Relaxed structures from a DFT study of an ordered monolayer of the thiol C18H38S (R-SH → RS* + H*, R = octadecyl, H* on a surface anion) on bare β-Ga2O3(010)

They can include metastable forms, forms that only their symmetry keeps from distorting, and reference structures, such as a clean host or a free molecule. Many lattices were held, and may come from another functional. Learned potentials proposed many of the starting structures, and made any amorphous part.

A slab (54 C, 24 Ga, 114 H, 36 O and 3 S atoms), relaxed in rev-vdW-DF2 with the first 20 atoms held:
231
Lattice="2.8843 11.8541 0 -5.7975 0 0 0 0 54" pbc="T T F"
O -4.342 0.069 1.014
O -4.298 3.641 1.036
O -1.664 3.983 1
O -1.263 7.878 1.001
O 1.372 8.219 1.036
O 1.416 11.791 1.014
Ga -4.383 1.8 1.404
Ga -0.049 4.481 1.366
Ga -2.877 7.38 1.366
Ga 1.456 10.06 1.404
Ga -1.458 0.983 2.488
Ga -2.792 4.064 2.471
Ga -0.135 7.796 2.471
Ga -1.469 10.877 2.488
O 0.099 5.854 2.574
O -3.025 6.006 2.574
O 0.068 2.008 2.723
O -2.979 2.07 2.684
O 0.053 9.79 2.684
O -2.995 9.852 2.723
O -1.495 0.026 4.142
O -1.633 4.054 4.11
O -1.298 7.799 4.107
O 1.305 7.985 4.143
O -1.436 11.839 4.148
O -4.236 3.873 4.151
Ga -0.006 4.905 4.203
Ga -2.927 6.952 4.201
Ga -4.475 1.905 4.267
Ga 1.543 9.958 4.258
Ga -1.476 1.032 5.695
O -3.04 2.067 5.718
Ga -2.802 4.029 5.665
O -2.991 5.927 5.719
O 0.054 5.924 5.722
Ga -0.128 7.826 5.659
O 0.102 9.798 5.696
Ga -1.458 10.841 5.71
O 0.12 1.948 5.791
O -3.052 9.921 5.777
O -1.545 4.053 7.211
O -1.395 7.819 7.194
O 1.322 7.974 7.216
O -1.535 0.011 7.267
Ga -4.475 1.932 7.326
O -4.252 3.886 7.261
Ga 0.044 4.987 7.324
Ga -2.975 6.904 7.292
Ga 1.516 9.929 7.284
O -1.406 11.852 7.297
O 0.137 9.657 8.624
O -3.096 2.18 8.697
Ga -1.697 0.978 8.832
Ga -2.621 4.013 8.758
Ga -0.323 7.791 8.756
O 0.032 1.674 8.931
O -3.136 5.873 8.869
O 0.19 6.001 8.865
O -2.971 10.172 8.877
Ga -1.224 10.866 8.858
H -4.195 5.929 9.038
H -0.03 2.477 9.54
H -3.02 9.43 9.536
S -2.954 0.107 10.619
S -1.114 3.991 10.562
S -1.506 8.332 10.687
H 0.855 9.744 10.898
H 2.017 11.047 11.288
C 0.984 10.693 11.435
H -1.963 6.16 11.638
H 0.462 6.094 11.701
H -2.43 2.313 11.823
C -1.443 7.062 11.992
H -0.113 1.512 12.05
C -1.646 3.049 12.054
C -0.027 6.737 12.456
H 0.565 7.667 12.519
H 0.449 3.104 12.553
C -0.396 2.396 12.656
H -2.073 3.784 12.759
H -2.022 7.5 12.823
C 0.695 10.534 12.925
H -3.586 8.998 13.009
H -0.202 9.902 13.065
H 0.48 11.51 13.394
H -3.016 10.602 13.457
C 1.929 9.903 13.579
H -4.042 4.842 13.667
H -0.695 5.172 13.808
C -0.032 6.058 13.826
H -4.675 0.585 14.107
C -0.514 2.006 14.132
H -3.745 6.498 14.207
H -1.312 1.252 14.275
C 1.355 5.645 14.316
H -4.199 2.236 14.519
H -0.479 6.753 14.565
C -4.987 1.475 14.689
H -0.825 2.893 14.718
H -2.339 8.163 15.034
C 1.794 9.543 15.057
H 1.008 8.773 15.19
H -1.901 9.818 15.468
C -2.675 9.039 15.624
H 1.46 10.429 15.631
H -2.734 3.87 15.703
C -4.449 5.188 15.774
H 0.619 4.364 15.903
H -2.341 5.544 16.115
H -0.48 11.597 16.145
C -5.031 1.122 16.176
C -3.084 4.741 16.291
H -0.005 0.346 16.352
H 0.976 6.019 16.406
H -2.915 1.41 16.53
C -3.685 0.635 16.718
H 0.442 2.01 16.753
H -1.018 7.307 17.024
C -2.708 8.657 17.102
H -3.464 7.864 17.266
H -0.593 8.975 17.43
C -1.347 8.184 17.616
H -1.419 3.018 17.729
H -3.042 9.527 17.7
C -3.097 4.381 17.776
H -3.855 3.594 17.958
H -0.979 4.689 18.104
C -3.707 0.296 18.209
H 0.839 10.765 18.171
C -1.742 3.91 18.301
H -3.43 5.262 18.36
H -1.593 11.377 18.4
H -1.585 0.579 18.539
C 0.528 11.663 18.74
H -4.023 1.189 18.783
H 0.352 6.476 19.017
C -1.341 7.821 19.1
H -2.092 7.029 19.29
H 0.776 8.148 19.409
C 0.025 7.357 19.604
H -0.1 2.186 19.748
H -1.668 8.699 19.691
C -1.755 3.577 19.792
H -2.527 2.808 19.991
H 0.369 3.853 20.113
H 2.176 9.943 20.191
C 0.519 11.333 20.233
C -0.406 3.087 20.316
H -2.066 4.474 20.364
H -0.253 10.564 20.435
H 2.643 11.611 20.549
H -2.675 0.377 20.804
C 1.87 10.845 20.757
H -4.079 5.65 21.02
C 0.034 7.006 21.091
H -0.721 6.218 21.287
H -3.645 7.322 21.4
C 1.396 6.538 21.6
H -0.29 7.889 21.676
H -4.57 1.36 21.779
C -0.419 2.763 21.809
H -1.196 1.999 22.013
H -4.091 3.029 22.124
H -2.282 9.121 22.211
C -4.87 2.269 22.337
C 1.866 10.522 22.252
H -0.724 3.665 22.376
H 1.091 9.758 22.46
H -1.804 10.788 22.562
C -2.581 10.027 22.774
H 1.565 11.424 22.82
H -2.733 4.817 23.036
C 1.399 6.197 23.089
H 0.636 5.42 23.29
H -2.274 6.489 23.388
C -3.041 5.718 23.602
H 1.084 7.088 23.667
H -3.247 0.547 23.822
C -4.883 1.963 23.834
H 0.132 1.208 24.047
H -2.756 2.216 24.142
H -0.944 8.301 24.245
C -2.586 9.712 24.271
C -3.54 1.466 24.367
H 0.617 2.874 24.389
H -3.365 8.952 24.482
H -0.457 9.969 24.579
C -1.239 9.215 24.798
H -2.885 10.618 24.833
H -1.392 3.997 25.058
C -3.035 5.401 25.098
H -3.806 4.636 25.314
H -0.906 5.669 25.366
C -1.68 4.915 25.608
H -3.337 6.305 25.663
C -3.553 1.181 25.869
H 0.958 11.609 25.877
H -4.34 0.434 26.093
H -1.424 1.426 26.172
H 0.372 7.482 26.303
C -1.249 8.916 26.298
C -2.213 0.684 26.408
H -3.845 2.102 26.411
H -2.036 8.167 26.516
H 0.883 9.15 26.597
C 0.091 8.413 26.835
H -1.541 9.832 26.848
H -0.043 3.193 27.069
C -1.652 4.632 27.11
H 0.486 4.86 27.311
H -2.432 3.886 27.362
C -0.293 4.13 27.601
H -1.923 5.553 27.661
C -2.223 0.419 27.914
H 2.307 10.843 27.938
H -0.126 11.532 28.147
H -0.081 0.668 28.256
C 0.082 8.148 28.342
H -2.513 1.346 28.444
H -4.106 6.673 28.376
C 2.009 11.779 28.441
H -0.721 7.425 28.578
H -3.565 8.342 28.67
C 1.419 7.623 28.866
H -0.184 9.082 28.872
C -0.241 3.896 29.109
H -0.994 3.154 29.422
H 0.746 3.527 29.43
H 1.978 11.582 29.524
H -0.445 4.829 29.661
H 1.387 7.441 29.951

A slab (54 C, 24 Ga, 114 H, 36 O and 3 S atoms), relaxed in rev-vdW-DF2 with the first 20 atoms held:
231
Lattice="2.8843 11.8541 0 -5.7975 0 0 0 0 54" pbc="T T F"
O -4.342 0.069 1.014
O -4.298 3.641 1.036
O -1.664 3.983 1
O -1.263 7.878 1.001
O 1.372 8.219 1.036
O 1.416 11.791 1.014
Ga -4.383 1.8 1.404
Ga -0.049 4.481 1.366
Ga -2.877 7.38 1.366
Ga 1.456 10.06 1.404
Ga -1.458 0.983 2.488
Ga -2.792 4.064 2.471
Ga -0.135 7.796 2.471
Ga -1.469 10.877 2.488
O 0.099 5.854 2.574
O -3.025 6.006 2.574
O 0.068 2.008 2.723
O -2.979 2.07 2.684
O 0.053 9.79 2.684
O -2.995 9.852 2.723
O -1.498 0.036 4.146
O -1.622 4.036 4.115
O -1.296 7.799 4.109
O 1.298 7.984 4.123
O -4.235 3.868 4.168
Ga -0.001 4.909 4.213
Ga -2.929 6.963 4.183
O -1.441 11.846 4.15
Ga -4.483 1.906 4.268
Ga 1.531 9.963 4.253
Ga -1.475 1.022 5.711
O -3.041 2.067 5.733
Ga -2.781 4.025 5.671
O -3.011 5.911 5.679
O 0.012 5.906 5.745
Ga -0.126 7.826 5.666
O 0.091 9.821 5.679
Ga -1.471 10.843 5.714
O 0.124 1.939 5.812
O -3.066 9.935 5.767
O 1.29 7.993 7.106
Ga -3.01 6.95 7.202
O -1.432 7.875 7.171
O -1.506 0 7.289
Ga -4.444 1.905 7.321
O -4.312 3.88 7.35
O -1.621 4.072 7.288
Ga 1.488 9.914 7.267
O -1.405 11.814 7.328
Ga -0.021 4.99 7.369
O -3.071 2.147 8.661
O 0.161 9.618 8.654
Ga -2.808 4.071 8.785
O -3.186 6.006 8.778
Ga -0.479 7.802 8.801
Ga -1.704 0.958 8.853
O 0.025 1.675 8.944
O 0.123 6.041 8.869
O -2.951 10.11 8.898
Ga -1.208 10.819 8.895
H -4.219 6.071 8.987
H -3.129 9.451 9.604
H 0.286 2.215 9.717
S -2.96 0.106 10.65
S -1.431 8.113 10.873
H 0.722 9.713 11.015
H -1.395 2.128 11.114
S -2.589 4.26 11.065
H -0.32 6.013 11.192
H -0.29 3.533 11.31
H 1.999 10.953 11.264
H 0.811 7.361 11.472
C 0.954 10.679 11.484
C -1.272 3.109 11.6
C -0.208 6.987 11.688
H -0.098 1.072 13.002
C 0.735 10.632 12.991
C -1.301 2.877 13.109
H 1.895 8.806 13.121
H 0.8 5.015 13.167
C -0.38 6.831 13.19
H -0.254 10.187 13.209
H -4.967 2.545 13.302
H -2.255 2.383 13.379
H -1.354 6.351 13.403
H -2.968 10.277 13.369
H 0.737 11.65 13.422
H -4.064 6.469 13.467
C -0.112 2.026 13.568
H -1.292 3.848 13.637
C 1.86 9.797 13.613
C 0.776 5.973 13.72
H -0.388 7.814 13.696
H -1.813 11.796 14.975
C -0.128 1.725 15.067
H -3.821 3.915 15.099
H -2.808 7.821 15.114
C 1.77 9.604 15.126
C 0.742 5.689 15.22
H -1.065 1.192 15.326
H -3.791 1.431 15.275
H -2.92 5.402 15.4
H 0.821 9.093 15.384
H -1.903 9.311 15.387
C -4.728 0.897 15.535
H -0.194 5.155 15.481
H -0.159 2.677 15.631
H 1.737 10.588 15.631
C -3.85 4.863 15.672
C -2.845 8.788 15.651
H 0.715 6.642 15.784
C -4.745 0.609 17.037
H -2.593 2.784 17.035
H -0.634 10.68 16.965
H -1.65 6.743 17.068
C -3.833 4.555 17.167
C -2.867 8.528 17.155
H -5.682 0.077 17.296
H -2.611 0.317 17.251
H -1.693 4.277 17.323
H -0.734 8.227 17.349
H -4.76 4.011 17.442
H -3.806 8.003 17.425
C -0.665 11.641 17.515
H -4.779 1.566 17.593
C -2.619 3.735 17.603
C -1.671 7.7 17.624
H -3.86 5.503 17.74
H -2.89 9.491 17.701
H 0.54 9.578 18.945
H -1.362 1.661 18.984
H -0.446 5.627 19.008
C -0.679 11.365 19.019
C -2.597 3.437 19.101
C -1.663 7.414 19.125
H 1.454 11.064 19.224
H -0.458 3.153 19.27
H 0.473 7.11 19.293
H -1.617 10.838 19.286
H -3.526 2.899 19.379
H -2.598 6.886 19.402
C -1.388 2.616 19.546
C 0.516 10.539 19.495
H -3.591 0.471 19.57
C -0.461 6.581 19.571
H -2.621 4.39 19.665
H -1.678 8.369 19.684
H -0.153 0.543 20.944
H 1.724 8.472 20.911
C -1.378 2.325 21.046
H 0.776 4.502 20.952
C 0.51 10.262 20.998
C -0.446 6.286 21.07
H -5.039 2.03 21.228
H -4.106 5.986 21.236
H -3.154 9.955 21.189
H -2.312 1.794 21.32
H -1.379 5.755 21.349
H -0.428 9.738 21.271
C -0.176 1.499 21.501
C 0.758 5.455 21.514
C 1.705 9.431 21.464
H -1.401 3.281 21.605
H -0.463 7.239 21.633
H 0.49 11.222 21.55
H -3.805 3.378 22.911
H -2.873 7.361 22.869
H -1.864 11.284 22.908
C -0.173 1.214 23.003
C 0.772 5.164 23.014
C 1.709 9.15 22.967
H -1.954 8.845 23.145
H -3.836 0.916 23.187
H -2.89 4.864 23.188
H 0.773 8.625 23.243
H -1.108 0.685 23.276
H -0.162 4.635 23.292
C -2.89 8.319 23.424
C -4.77 0.388 23.463
C -3.824 4.335 23.466
H 1.691 10.108 23.521
H -0.196 2.171 23.559
H 0.753 6.119 23.574
H -1.657 6.254 24.819
H -2.588 2.273 24.874
C -2.878 8.037 24.926
H -0.655 10.181 24.867
C -4.765 0.107 24.965
C -3.814 4.054 24.969
H -1.679 3.763 25.147
H -0.743 7.74 25.093
H 0.254 11.67 25.143
H -4.747 3.524 25.246
H -3.812 7.508 25.205
H -2.814 11.43 25.24
C -2.611 3.232 25.427
C -1.675 7.21 25.376
C -0.678 11.138 25.423
H -4.789 1.065 25.518
H -3.837 5.013 25.521
H -2.896 8.994 25.481
H -0.425 5.148 26.729
H -1.352 1.189 26.802
H 0.571 9.083 26.788
C -2.595 2.949 26.93
C -1.65 6.919 26.878
C -0.66 10.851 26.924
H 0.487 6.631 27.016
H -0.457 2.682 27.093
H 1.478 10.569 27.078
H -3.52 2.408 27.212
H -2.577 6.384 27.165
H -1.587 10.314 27.207
C -0.436 6.093 27.304
C -1.378 2.135 27.373
H -1.666 7.874 27.439
C 0.554 10.028 27.36
H -2.624 3.906 27.486
H -0.681 11.806 27.484
C -0.401 5.786 28.8
C -1.359 1.835 28.87
C 0.578 9.725 28.857
H -0.49 1.215 29.148
H 0.463 5.154 29.063
H -1.314 5.254 29.117
H 1.442 9.096 29.129
H -2.269 1.293 29.177
H -0.336 9.191 29.167
H -0.335 6.71 29.395
H -1.311 2.763 29.462
H 0.637 10.651 29.451

A slab (54 C, 24 Ga, 114 H, 36 O and 3 S atoms), relaxed in rev-vdW-DF2 with the first 20 atoms held:
231
Lattice="2.8843 11.8541 0 -5.7975 0 0 0 0 54" pbc="T T F"
O -4.342 0.069 1.014
O -4.298 3.641 1.036
O -1.664 3.983 1
O -1.263 7.878 1.001
O 1.372 8.219 1.036
O 1.416 11.791 1.014
Ga -4.383 1.8 1.404
Ga -0.049 4.481 1.366
Ga -2.877 7.38 1.366
Ga 1.456 10.06 1.404
Ga -1.458 0.983 2.488
Ga -2.792 4.064 2.471
Ga -0.135 7.796 2.471
Ga -1.469 10.877 2.488
O 0.099 5.854 2.574
O -3.025 6.006 2.574
O 0.068 2.008 2.723
O -2.979 2.07 2.684
O 0.053 9.79 2.684
O -2.995 9.852 2.723
O -4.232 3.868 4.139
O -1.631 4.051 4.107
O -1.298 7.815 4.107
O -1.434 11.829 4.148
O -1.491 0.027 4.153
Ga -0.003 4.898 4.189
Ga -2.922 6.955 4.205
O 1.312 7.995 4.154
Ga -4.468 1.895 4.26
Ga 1.55 9.963 4.266
Ga -1.461 1.013 5.728
O -3.025 2.046 5.706
Ga -2.804 4.024 5.66
O -2.972 5.931 5.72
O 0.061 5.939 5.692
Ga -0.126 7.839 5.658
O 0.109 9.806 5.717
Ga -1.453 10.845 5.718
O 0.137 1.925 5.787
O -3.056 9.937 5.803
O -4.228 3.879 7.174
O -1.513 4.016 7.182
Ga 0.068 4.937 7.241
O -1.388 7.815 7.203
O 1.324 7.972 7.248
O -1.518 0.035 7.337
Ga -4.429 1.931 7.296
Ga -2.972 6.871 7.323
Ga 1.525 9.941 7.317
O -1.405 11.843 7.311
O -3.096 2.237 8.681
Ga -0.295 7.816 8.731
O 0.172 9.679 8.661
Ga -2.531 4.086 8.768
O 0.228 5.955 8.801
Ga -1.726 1.03 8.904
O 0.027 1.718 8.901
O -3.1 5.869 8.871
O -2.951 10.135 8.947
Ga -1.232 10.852 8.872
H 1.277 5.901 9
H 0.168 2.359 9.631
H -2.993 9.452 9.657
S 0.043 11.686 10.634
S -1.353 3.803 10.738
H -3.801 2.015 10.844
S -1.297 7.939 10.805
H 1.127 8.077 11.155
H 0.074 0.37 11.262
C -3.725 1.165 11.532
H -3.625 4.133 11.558
C 0.246 8.268 11.789
C -2.624 4.431 11.917
H -2.577 5.533 11.894
C -5.079 0.737 12.082
H 0.27 9.333 12.072
H -3.045 1.443 12.351
H 0.234 1.664 12.449
H 0.261 6.319 12.718
H -1.956 10.552 12.813
C 0.309 7.38 13.029
H -2.091 2.813 13.247
C -2.168 11.562 13.214
C -2.399 3.871 13.322
H 1.475 11.33 13.295
H 1.301 7.53 13.504
H -4.546 3.75 13.577
H -1.778 7.539 13.555
H -1.549 4.389 13.799
H -1.342 11.804 13.912
C -0.793 7.677 14.045
C 2.309 11.557 13.989
C -3.654 3.961 14.201
H -0.744 8.744 14.34
H -0.761 0.73 14.368
H -3.787 4.994 14.575
H 2.29 9.541 14.789
H -3.543 1.947 14.975
H -0.684 5.733 14.984
C 2.271 10.582 15.165
C -0.729 6.795 15.291
C -3.641 2.978 15.373
H 0.127 10.688 15.459
H 0.006 2.975 15.6
H -2.855 6.919 15.645
H 0.216 6.985 15.838
H -2.607 10.705 15.772
H -2.742 3.145 15.998
C 1.051 10.787 16.065
C -4.893 3.065 16.245
C -1.918 6.992 16.232
H 1.053 11.827 16.448
H -1.901 8.018 16.648
H 0.846 4.07 16.706
H -4.965 0.993 16.875
H -1.976 4.952 16.941
H 0.949 8.775 16.853
C 0.987 9.812 17.239
C -4.954 1.999 17.34
C -1.969 5.973 17.37
H -1.139 10.037 17.576
H -1.295 2.122 17.653
H -4.104 6.134 17.67
H 1.927 9.88 17.824
H -4.027 2.042 17.946
H -1.041 6.039 17.971
C -0.203 10.049 18.169
C -0.368 2.154 18.26
C -3.181 6.146 18.284
H -0.136 11.066 18.605
H -0.346 3.159 18.724
H -3.149 7.146 18.758
H -0.366 8.002 18.842
H -0.511 0.087 18.894
H -3.339 4.073 18.887
C -0.303 9.013 19.288
C -0.45 1.092 19.356
C -3.284 5.071 19.365
H -2.428 9.244 19.629
H -2.575 1.304 19.712
H 0.383 5.269 19.691
H -5.307 1.097 19.943
H 0.635 9.021 19.88
H -2.353 5.065 19.967
C -1.492 9.228 20.224
C -1.635 1.295 20.3
C -4.484 5.258 20.293
H -1.419 10.228 20.694
H -1.565 2.296 20.768
H 1.372 6.255 20.772
H -1.679 7.16 20.837
H -4.669 3.185 20.892
H 1.069 11.083 20.925
C -1.605 8.159 21.311
C -1.738 0.23 21.392
C -4.593 4.181 21.371
H -3.859 0.469 21.748
H -0.919 4.41 21.722
H -3.73 8.385 21.655
H -0.669 8.14 21.904
H -0.797 0.215 21.979
H -3.655 4.159 21.962
C -2.795 8.363 22.249
C -2.92 0.445 22.337
C 0.019 4.387 22.313
H -2.72 9.36 22.727
H -2.837 1.444 22.809
H 0.097 5.384 22.789
H -0.177 2.317 22.919
H -2.989 6.292 22.853
H -0.235 10.232 22.95
C -2.907 7.288 23.33
C -0.093 3.314 23.394
C -0.149 11.23 23.423
H 0.768 7.521 23.689
H -2.214 3.554 23.754
H -2.269 11.479 23.781
H -1.968 7.262 23.919
H -4.951 3.287 23.981
H 0.791 11.203 24.01
C -1.274 3.53 24.34
C 1.708 7.499 24.276
C -1.329 11.449 24.369
H 1.789 8.497 24.749
H -4.125 0.593 24.842
H -1.189 4.529 24.811
H -4.285 5.43 24.89
H -1.472 1.463 24.959
H -1.538 9.382 24.984
C -1.384 2.463 25.428
C -4.198 6.429 25.363
C -1.446 10.38 25.455
H -0.52 6.673 25.732
H -3.504 2.692 25.795
H 2.233 10.63 25.82
H -3.255 6.404 25.944
H -0.442 2.438 26.012
H -0.504 10.35 26.039
C 0.423 6.645 26.315
C -2.561 2.686 26.378
C -2.622 10.609 26.404
H -2.481 3.693 26.831
H 0.511 7.643 26.788
H 0.219 4.581 26.925
H -2.533 11.613 26.863
H -2.726 0.629 27.031
H -2.829 8.551 27.048
C 0.312 5.575 27.401
C -2.658 1.637 27.485
C -2.734 9.556 27.505
H -4.78 1.852 27.833
H -1.819 5.831 27.794
H 0.947 9.799 27.869
H 1.255 5.543 27.98
H -1.72 1.64 28.075
H -1.793 9.532 28.089
C -0.865 5.807 28.349
C -3.845 1.85 28.425
C 1.888 9.795 28.453
H -3.774 2.855 28.882
H -0.768 6.771 28.875
H 1.974 10.807 28.891
H -0.939 5.013 29.109
H -1.135 11.631 29.084
H 1.704 7.737 29.153
C -3.932 0.787 29.52
C 1.799 8.754 29.567
H -3.029 0.796 30.152
H -4.802 0.946 30.176
H -3.091 8.771 30.194
H 0.934 8.933 30.225

A slab (54 C, 24 Ga, 114 H, 36 O and 3 S atoms), relaxed in rev-vdW-DF2 with the first 20 atoms held:
231
Lattice="2.8843 11.8541 0 -5.7975 0 0 0 0 54" pbc="T T F"
O -4.342 0.069 1.014
O -4.298 3.641 1.036
O -1.664 3.983 1
O -1.263 7.878 1.001
O 1.372 8.219 1.036
O 1.416 11.791 1.014
Ga -4.383 1.8 1.404
Ga -0.049 4.481 1.366
Ga -2.877 7.38 1.366
Ga 1.456 10.06 1.404
Ga -1.458 0.983 2.488
Ga -2.792 4.064 2.471
Ga -0.135 7.796 2.471
Ga -1.469 10.877 2.488
O 0.099 5.854 2.574
O -3.025 6.006 2.574
O 0.068 2.008 2.723
O -2.979 2.07 2.684
O 0.053 9.79 2.684
O -2.995 9.852 2.723
O -1.483 0.016 4.118
O -1.677 4.107 4.149
O -1.322 7.776 4.09
O 1.282 7.963 4.144
O -4.265 3.897 4.182
Ga -0.032 4.93 4.229
Ga -2.95 6.925 4.207
Ga 1.555 9.952 4.221
O -1.426 11.83 4.17
Ga -4.487 1.905 4.288
Ga -1.508 1.068 5.64
Ga -0.178 7.835 5.62
O -3.072 2.071 5.692
Ga -2.859 4.038 5.719
O -2.943 9.815 5.659
O 0.152 9.777 5.689
O 0.089 1.966 5.793
O 0.016 5.93 5.783
O -3.026 5.986 5.783
Ga -1.394 10.857 5.77
Ga 1.71 9.99 7.123
O 1.274 11.8 7.12
O -1.363 7.946 7.219
O -4.312 3.826 7.328
O -1.659 4.022 7.279
Ga -2.962 7.023 7.318
O 1.275 8.118 7.349
Ga -4.569 1.83 7.388
Ga -0.043 4.889 7.364
O -1.488 11.743 7.378
O -3.09 2.057 8.641
Ga -0.163 7.689 8.655
Ga -1.735 0.857 8.761
Ga -2.834 3.949 8.808
O -3.088 6.011 8.845
O -3.085 10.014 8.785
O 0.128 5.903 8.865
O 0.029 1.381 8.955
H -4.082 6.003 9.092
Ga -1.929 11.537 9.342
H 2.224 9.622 9.547
O 0.062 11.399 9.644
S -0.098 8.695 10.601
H 0.27 11.251 10.593
H -0.586 6.324 10.928
S -2.551 4.222 11.012
H -2.881 1.809 11.129
S -2.677 11.662 11.536
C -0.395 7.17 11.601
H -2.675 9.208 11.666
C -2.935 2.636 11.849
H -4.112 6.701 11.947
H -3.981 2.679 12.2
H -1.32 7.359 12.165
C -2.804 10.027 12.392
C 0.76 6.853 12.532
H -0.946 2.322 12.623
H 0.367 4.737 12.619
H 1.953 9.974 12.758
C -1.976 2.405 13.014
H -2.333 0.275 13.127
H 0.942 7.7 13.22
H -0.802 9.755 13.176
C 0.439 5.587 13.323
C -1.832 9.868 13.565
H -1.988 3.284 13.686
C -2.326 1.147 13.811
H -0.566 5.686 13.782
H -2.325 7.764 13.841
H -3.338 5.158 13.959
H -3.359 1.23 14.204
H -1.829 10.793 14.17
C -4.341 5.281 14.413
H -0.33 0.778 14.55
H -4.756 3.162 14.529
C -2.197 8.672 14.46
H -3.188 8.857 14.918
C -1.355 0.881 14.96
H -4.264 6.147 15.1
H -0.179 8.221 15.116
H 1.125 10.614 15.099
C -4.71 4.034 15.21
H -1.324 1.762 15.631
H 0.061 4.154 15.612
C -1.179 8.375 15.567
H -1.639 6.266 15.738
C 1.173 11.491 15.774
H -2.726 3.612 15.96
H -1.08 9.258 16.227
H 0.151 11.606 16.187
C -3.753 3.741 16.358
C -1.547 7.145 16.405
H -4.203 1.63 16.484
H -2.63 11.066 16.503
H -2.553 7.293 16.846
C 2.148 11.201 16.916
H -3.706 4.619 17.032
H 0.458 6.683 17.087
H 1.692 9.09 17.076
C -4.146 2.505 17.16
C -0.551 6.826 17.524
H -0.675 0.231 17.58
H 0.628 2.641 17.563
H -0.999 4.71 17.662
C 1.768 9.971 17.742
H -2.164 2.061 17.901
H -0.465 7.697 18.202
H 0.754 10.115 18.164
C -3.186 2.202 18.306
C -0.929 5.584 18.338
H -3.654 0.094 18.442
H -2.035 9.519 18.455
H -1.946 5.721 18.758
C -3.05 9.666 18.876
H -3.124 3.081 18.977
H -3.517 7.557 19.028
C -3.583 0.97 19.116
H 1.062 5.125 19.059
H -4.601 1.116 19.528
C 0.045 5.267 19.476
H -2.974 10.546 19.544
H -0.414 3.153 19.614
C -3.438 8.436 19.697
H -1.597 0.513 19.838
H 1.345 8.584 20.119
H 0.117 6.141 20.152
C -2.614 0.661 20.254
C -0.343 4.029 20.289
H -1.446 7.979 20.41
H -0.207 10.409 20.4
H -1.361 4.17 20.705
C -2.461 8.124 20.831
H -2.54 1.541 20.922
H -4.153 3.565 21.013
H -2.926 6.015 20.976
C -0.126 11.287 21.07
C 0.628 3.711 21.429
H -2.385 9.001 21.503
H -1.141 11.439 21.49
H 0.154 1.601 21.572
C -2.85 6.892 21.648
H 1.862 10.819 21.78
H 0.703 4.587 22.102
H -3.866 7.037 22.068
C 0.235 2.477 22.245
C 0.849 10.975 22.203
H -0.858 6.437 22.362
H 0.366 8.871 22.359
H -0.778 2.626 22.668
C -1.874 6.579 22.782
H -1.95 0.002 22.868
H -2.339 4.469 22.923
H -3.573 2 22.954
C 0.451 9.751 23.026
C -4.585 2.157 23.378
H -0.562 9.909 23.447
H -5.07 0.051 23.54
H -1.8 7.455 23.456
C -2.26 5.345 23.597
H -3.358 9.279 23.737
H -4.497 3.036 24.046
H -3.274 5.489 24.021
C -4.981 0.932 24.204
C 1.426 9.437 24.159
H -0.269 4.873 24.303
H 0.937 7.336 24.314
H -0.194 1.091 24.63
C -1.281 5.03 24.728
H 1.513 10.319 24.824
H -2.992 0.451 24.908
H -1.769 2.928 24.885
C 1.025 8.214 24.983
C -4 0.619 25.335
H -1.194 5.91 25.393
H 0.012 8.374 25.403
H -1.615 10.373 25.521
C -1.68 3.807 25.553
H -2.787 7.732 25.694
H -3.904 1.504 25.993
H -2.692 3.967 25.976
C -3.799 7.893 26.116
C -1.515 11.26 26.176
H 0.303 3.31 26.27
H -4.305 5.798 26.257
H -2.522 11.429 26.609
C -0.709 3.482 26.688
H -1.224 1.389 26.837
H 2.088 8.771 26.784
C 1.594 6.666 26.935
H 0.475 10.766 26.873
C -0.53 10.947 27.303
H -0.615 4.359 27.357
H 0.588 6.832 27.366
C -1.131 2.263 27.509
H -1.039 8.855 27.504
H -2.202 6.166 27.645
H -2.145 2.438 27.918
H -0.423 11.835 27.956
C -3.214 6.333 28.051
C -0.937 9.744 28.154
H -4.945 1.759 28.263
C -0.166 1.938 28.647
H -3.51 5.423 28.597
H -1.944 9.925 28.578
H -3.145 7.157 28.781
H 1.061 9.257 28.881
H -0.477 1.038 29.202
C 0.051 9.449 29.281
H -0.106 2.772 29.366
H -0.249 8.567 29.868
H 0.128 10.304 29.973
